GGA-PBEsol run on Al4 Ni3 Ru2 W1 (P4mm, tetragonal), +3% uniaxial strain along [110], other dimensions held finished: density of states within about 0.2 eV of the Fermi level = 0.631 states/eV per atom, uniaxial stress, positive in tension = 9.577 GPa